First-principles data

[DFT-r2SCAN] monoclinic LuCu5S4 (P2/m): magnetic moment per atom = 0.0 μB per atom
[DFT-r2SCAN] tetragonal Mn2CoGe2 (I4/mmm): magnetic moment per atom = 0.0 μB per atom
[DFT-r2SCAN] hexagonal NbCrNi2Sn2 (P63/mmc): magnetic moment per atom = 0.5 μB per atom
[DFT-r2SCAN] tetragonal CeTi4Ru5 (P4/m): magnetic moment per atom = 0.0 μB per atom
[DFT-PBE] Si (C2/c): magnetic moment per atom = 0.0 μB per atom
[r²SCAN+U] tetragonal CrMoH2Cl4 (P4/m): magnetic moment per atom = 0.0 μB per atom
[r²SCAN+rVV10] Cs2BaSnTe4 (I-42m): magnetic moment per atom = 0.0 μB per atom
[r²SCAN+rVV10] hexagonal Tl3SbO3 (P63mc): magnetic moment per atom = 0.0 μB per atom
[r²SCAN+U] monoclinic MnNb3O6 (C2/m): magnetic moment per atom = 0.0 μB per atom
[DFT-r2SCAN] LiFe3N (P4/mmm): magnetic moment per atom = 1.6 μB per atom
[DFT-r2SCAN] BiGa3S6 (R3): magnetic moment per atom = 0.0 μB per atom
[DFT-PBE] monoclinic LaTiTaO6 (C2/c): magnetic moment per atom = 0.0 μB per atom